Calculations on MnCoB2 [Amm2] with r²SCAN yield a density of 6.82 g/cm³, a cohesive energy of 5.40 eV/atom and a states at Fermi level of 0.399 per eV per atom.
Calculations on the molybdenum cobalt arsenide Mo$_{2}$CoAs$_{3}$ [P$\bar{6}$m2] with r2SCAN+rVV10 yield a volume of 15.2 Å³ per atom.